First-principles data

## MnFeCoPd [Amm2], -3% biaxial strain in the (001) plane
DFT (PBE) results
longest Mn–X distance (X = first-shell neighbor): 3.053 angstrom
perpendicular strain ε$_{⊥}$ along the (001) normal: 2.353 %

## Ca$_{3}$Mn$_{2}$O$_{7}$ [Cmcm], under biaxial strain of -2.4% in the (001) plane
DFT (PBEsol) results
longest Mn–X distance (X = first-shell neighbor): 1.882 angstrom
perpendicular strain ε$_{⊥}$ along the (001) normal: 1.814 %